Computed values

formula & space group & case & theory & remark & ΔE$_{sub}$ [eV] \\
\hline
Ca$_2$ZnNAs & P4/mmm, #123 & antimony at the arsenic position, 1-in-6 replacement & BEEF-vdW & doubtful: it includes the strain energy of another functional's geometry & 0.37 \\